Crystal  Symmetry  Case  Method  Remark  Result
AlN(0001) surface with three F atoms per four surface Al atoms  -  C atom (bonded to 3 H and In; C-In 2.11 Å) of intact adsorbed InMe3, coverage 1.00 per nm²  r²SCAN ΔSCF on r²SCAN+rVV10 geometries  not checked against measurements; the slab has an unscreened polarization field; partly dissociated, with a bond stretched by over 18%; at best metastable, as a reacted form is lower; a bond of the surface opens  C 1s core-level shift relative to C bonded to 3 H and In in gas-phase InMe3 1.30 eV; initial-state component of the C 1s core-level shift (CLS) with respect to C bonded to 3 H and In in the free InMe3 molecule 2.26 eV; ΔE$_{FS}$, final-state part of the C 1s CLS referenced to C bound to 3 H and In in gaseous In(CH3)3 -0.96 eV
otherwise unpassivated GaSb(110) surface  -  reaction H* + H* → H2(g) (recombinative desorption) at two top atoms that face each other across a trough (Ga-H and Sb-H), 1.58 nm² cell  ωB97M-V//r²SCAN+rVV10  r2SCAN+rVV10 missed its lab check on barriers  activation barrier 1.04 eV; reverse barrier from the adsorbed products 1.47 eV
amorphous La2Si2O7  -  reaction La-O + H2S → La-SH + H-O of one molecule with one La-O bond, at one 2.43 Å bond picked as typical, with the attacked La bonded to 6 O, and the leaving O to 1 Si and 2 La at angles of 116° and 136° to the bond  PBE0-D3(BJ) on r²SCAN+rVV10 geometries  a learned potential made the glass  calculated gamma-point energy gap of the simulation cell before exposure to the molecule 6.96 eV; calculated supercell band gap at Γ with the unreacted molecule nearby 6.83 eV
adsorbed HCOO on Ru(0001) bearing 1.3 preadsorbed 2,4-dimethylpentadienyl (dmpd) groups per nm²  -  1.59 nm² cell, dmpd: 2,4-dimethylpentadienyl  optB88-vdW//rev-vdW-DF2  the same calculation in rev-vdW-DF2 missed its lab check on clean surfaces; the clean surface's cell may differ in width  change in adsorption energy relative to the clean surface (positive = weaker binding) -0.11 eV
α-Al2O3  R-3c  Mg on Al's site next to Y on Al's site, in its lowest form at each charge  HSEsol  not checked against measurements  (+1/0) CTL above the VBM 0.34 eV; rate of change with pressure of E$_T$ − E$_V$ for the (+1/0) level -12 meV/GPa; pressure coefficient of the depth of the (+1/0) charge transition level below the conduction band edge 62 meV/GPa
baddeleyite-type HfO$_2$  -  S substituting for O next to an O vacancy, on the O site with 3 Hf neighbours at a mean 2.08 Å and the O site with 3 Hf neighbours at a mean 2.08 Å, net spin 1 μB at charge -1 and 0 μB at charge -2  HISS  it has rearranged away from the named sites; one charge is never the lowest (negative U); this method missed its lab check  (-1/-2) CTL above the VBM 6.15 eV; (-1/-2) CTL below the CBM 0.43 eV
3C-SiC:O (F-43m, [O] = 1.5×10²¹ cm⁻³, 3.12% of C sites)  -  periodic array of neutral dopants, at the undoped r2SCAN lattice, site symmetry 3m, no spin-orbit coupling  LAK on r²SCAN geometries  the same calculation in HSE06 missed its lab check; another form is close in energy, and other methods may prefer it  calculated doping-induced change in the separation of the host-like conduction and valence band edges -0.050 eV
MgZn$_3$Se$_4$  P$\bar{4}$3m, #215  K substituting for Mg, an ordered alloy  DFT-HSE06  a further charge may be stable; not checked against measurements  most positive thermodynamically stable charge state 1 e; minimum stable charge state -1 e